DFT results

We ran LDA+U on a 2D form of NpO5Se and found that its IP is 7.60 eV.
When Fe2TaTi5 (P-4m2, tetragonal) is calculated with r²SCAN (remark: doubtful: the cell and its end members may not have kept one structure), the ΔE_mix vs. Pm-3n Ta3Fe and Pm-3n Ti3Fe is -5.435 meV/atom.
We ran DFT-LDA on K-site Rb (next to 7 K and 4 P) in K5AuP2 (P6_3/mmc, hexagonal) (site fraction 1/30) (remark: doubtful: it includes the strain energy of another functional's geometry) and found that its substitution energy is 0.05 eV.
When FeCo5Ga2 (I4/mmm) is calculated with r²SCAN, the density of states N(E) averaged over approximately EF ± 0.4 eV is 0.607 states/eV per atom, the spin polarization P close to the Fermi level is -47.67 % and the largest local spin magnetic moment μ_spin is 3.069 μ_B.
When the neutral point defect v_{C} in CCrN4Ti4 (R-3m, rhombohedral) (40-atom cell) is calculated with GGA-PBEsol, the density of states N(E) averaged over approximately EF ± 0.4 eV is 0.407 states/eV per atom, the spin polarization P close to the Fermi level is 1.26 %, the cell spin magnetic moment is 8.088 μ_B and the largest local spin magnetic moment μ_spin is 1.943 μ_B.
When the (100) surface of Cs2HgClBr3 (Immm) (8.2 Å film) is calculated with GGA-PBEsol, the calculated direct gap Eg,dir is 2.024 eV.
We ran HISS on In2VO5 (Cmcm) and found that its calculated Eg is 3.82 eV.
We ran rVV10 on a 2D form of BrPoSc (Pmmn, orthorhombic) (1 layer) and found that its ΔEf is -1.29 eV/atom.
We ran SevenNet-l3i5 (machine-learned potential) on C2FeSc2 (C2/m, monoclinic) and found that its mean atomic volume is 13.3 Å3/atom.
We ran GGA-PBEsol on the As2Ga5P3(010) surface (Imm2, orthorhombic) (9.8 Å film) and found that its CBM depth below vacuum is 4.31 eV.
When the InLaO3(010) surface (P21/m, monoclinic) (8.2 Å film) is calculated with r²SCAN, the calculated direct gap Eg,dir is 2.985 eV.
We ran HSE03 on the point defect As_{N} (next to 1 Hf, 4 Nb and 1 Ti) in HfN4NbTi2 (P4mm, tetragonal) (1 in 16) and found that its density of states N(E) averaged over approximately EF ± 0.4 eV is 0.257 states/eV per atom.